DFT results

- MgAl₂GeN₄ (space group I-42m): DFT-PBEsol ΔH_f -1.08 eV per atom